ScCoRuGe in F-43m / DFT-r2SCAN / imaginary part of the dielectric constant due to interband transitions at 0.5 eV 24 / imaginary part of the dielectric constant due to interband transitions at 0.75 eV 18 / imaginary part of the dielectric constant due to interband transitions at 1 eV 29 / imaginary part of the dielectric constant due to interband transitions at 1.25 eV 30 / imaginary part of the dielectric constant due to interband transitions at 1.5 eV 30 / imaginary part of the dielectric constant due to interband transitions at 2 eV 19